DFT (r2SCAN) predicts that Ba4As2ClBr (space group P2/m, No. 10) has an avg. NN distance at the Ba site (6 neighbors) of 3.365 angstrom.